Simulation summary

Within HSE06, Tc on Al's site in α-Al2O3 in R-3c (charge +2, spin 1, about C1 symmetry, nucleus: Al with 6 O at 1.84 to 1.96 Å, 3.32 Å from the atom with the most spin) is found to have an aluminum-27 nuclear quadrupole coupling eQV_zz/h of -2.28 MHz, an EFG asymmetry (Vxx − Vyy)/Vzz of 0.70, an integrated spin magnetization in the atom's Voronoi volume of 0.006 electrons, a PAW-sphere s spin population of the atom of 0.002 electrons, a local p-channel spin population (PAW-sphere projection) of 0.003 electrons and an integrated d spin density inside the atomic PAW sphere of 0.002 electrons.

Ru_Al in wurtzite AlN (charge 0, spin 1/2, about C1 symmetry, nucleus: Al with 4 N at 1.88 to 1.91 Å, 3.21 Å from the atom with the most spin) was studied in DD-PBE0 on HSE06 geometries, where its aluminum-27 nuclear quadrupole coupling eQV_zz/h equals 3.06 MHz and its integrated spin magnetization in the atom's Voronoi volume equals 0.003 electrons.